Computed values

aqueous conversion of [Sn(CH2N5)(CH3N5)(OH)] (distorted trigonal pyramidal, singlet, ligand bound by 2 ring N, protonated at ring N) to [Sn(CH2N5)2(H2O)2] (seesaw, singlet, ligand bound by 2 ring N), balanced by liquid water; ligand, in any protonation state: 5-aminotetrazolate by r²SCAN-D4/SMD//B3LYP-D4 with no outer waters (remark: not checked against measurements) -> ΔG° at 25 °C 15.9 kJ mol⁻¹
the aqueous conversion of [Mn(C4H3O6)(H2O)3]⁻ (octahedral, sextet, ligand bound by 1 alcohol O and 2 carboxyl O, protonated at alcohol O) to [Mn(C4H4O6)(OH)(H2O)3]⁻ (octahedral, sextet, ligand bound by 2 carboxyl O, protonated at alcohol O ×2), balanced by liquid water; ligand, in any protonation state: L-tartrate by r²SCAN-D4/SMD//B3LYP-D4 with no outer waters (remark: not checked against measurements) -> ΔG° at 25 °C 0.2 kJ mol⁻¹
aqueous conversion of [Co(C6H15NO3)(H2O)2]²⁺ (distorted octahedral, quartet, ligand bound by 3 alcohol OH and 1 amine N, protonated at coordinated alcohol O ×3) to [Co(C6H15NO3)(H2O)5]²⁺ (octahedral, quartet, ligand bound by 1 alcohol O, protonated at alcohol O ×2 and amine N), balanced by liquid water; ligand, in any protonation state: triethanolamine by LC-ωPBE-D3(BJ)/SMD//B3LYP-D4 with no outer waters (remark: not checked against measurements) -> ΔG° at 25 °C 54.7 kJ mol⁻¹
aqueous conversion of [Ga(C6H19N4)(OH)(H2O)2]³⁺ (octahedral, singlet, ligand bound by 3 amine N, protonated at amine N) to [Ga(C6H18N4)(H2O)2]³⁺ (octahedral, singlet, ligand bound by 4 amine N), balanced by liquid water; ligand, in any protonation state: triethylenetetramine by PBE0-D3(BJ)/SMD//B3LYP-D4 with no outer waters (remark: not checked against measurements) -> ΔG° at 25 °C -0.1 kJ mol⁻¹
the aqueous conversion of [Pt(CH3N5)(OH)4(H2O)] (octahedral, singlet, ligand bound by 1 ring N, protonated at ring N) to [Pt(CH2N5)(OH)3(H2O)2] (octahedral, singlet, ligand bound by 1 ring N), balanced by liquid water; ligand, in any protonation state: 5-aminotetrazolate by r²SCAN-D4/SMD//B3LYP-D4 with no outer waters (remark: not checked against measurements) -> ΔG° at 25 °C 9.9 kJ mol⁻¹
aqueous conversion of [TeO(C2H5NO2)(OH)2] (seesaw, singlet, ligand bound by 1 carboxyl O, protonated at amine N) to [TeO(C2H4NO2)(OH)] (seesaw, singlet, ligand bound by 1 amine N and 1 carboxyl O), balanced by liquid water; ligand, in any protonation state: glycinate by r²SCAN-D4/SMD//B3LYP-D4 with no outer waters (remark: not checked against measurements) -> ΔG° at 25 °C 20.2 kJ mol⁻¹
aqueous conversion of [MnBr(H2O)5]⁺ (octahedral, sextet) to [MnBr(H2O)6]⁺ (pentagonal bipyramidal, sextet), any H2O consumed or released counted as liquid water by ωB97M-V/SMD//B3LYP-D4 with no outer waters (remark: not checked against measurements) -> ΔG° at 25 °C 30.3 kJ mol⁻¹
aqueous conversion of [Ru(NO3)2(H2O)4] (octahedral, singlet, ligand bound by 2 O) to [Ru(NO3)2(H2O)3] (octahedral, singlet, ligand bound by 3 O), balanced by liquid water; ligand, in any protonation state: nitrate by LC-ωPBE-D3(BJ)/SMD//B3LYP-D4 with no outer waters (remark: not checked against measurements) -> ΔG° at 25 °C 17.8 kJ mol⁻¹